Simulation summary

HSE06 on r2SCAN geometries gives an In atom (bonded to 6 O at 2.05 to 2.43 Å) (the lower in coupling of 2 such) in amorphous phase of InGaZnO4 (3 K/ps quench) (defect-free, quenched sample 4) (remark: such values missed their lab check, which had only other elements; a learned potential made the glass; the sign means little, as η is near 1) a ¹¹⁵In nuclear quadrupole coupling constant (C_Q) of -345 MHz.